crystal & symmetry & system & theory & transition level above valence band (+1/0) [eV] & transition level below conduction band (+1/0) [eV] & transition level above valence band (0/-1) [eV] & transition level below conduction band (0/-1) [eV] \\
\hline
Ba2HfO4 & I4/mmm, #139 & Hf-site Nb (Nb_Hf) & DFT-HSE06 & 3.68 & 1.18 & 4.47 & 0.38 \\